Calculated properties

Within r²SCAN+rVV10, the reaction Ge-Se + HCl → Ge-Cl + H-Se of one molecule with one Ge-Se bond in non-crystalline GeSe (at one 2.43 Å bond picked as typical, with the attacked Ge bonded to 2 Se and 1 Ge, and the leaving Se to 2 Ge at an angle of 104° to the bond, in the product) (remark: a learned potential made the glass; the attacked bond doesn't fully break) is found to have a partial charge of the attacked germanium from Bader analysis of 0.71 e, an atoms-in-molecules (AIM) net charge of the leaving selenium of -0.27 e, a partial charge (Bader) on the molecule's Cl of -0.63 e and an AIM charge on the hydrogen atom being transferred of -0.04 e. Within r²SCAN+rVV10, the reaction Ge-Se + H2O → Ge-OH + H-Se of one molecule with one Ge-Se bond in amorphous GeSe2 (at one 2.36 Å bond picked as typical, with the attacked Ge bonded to 4 Se, and the leaving Se to 2 Ge at an angle of 95° to the bond, in the product) (remark: a learned potential made the glass; other bonds change too) is found to have a partial charge of the attacked germanium from Bader analysis of 1.36 e, an atoms-in-molecules (AIM) net charge of the leaving selenium of -0.19 e, a partial charge (Bader) on the molecule's O of -1.22 e and an AIM charge on the hydrogen atom being transferred of -0.02 e.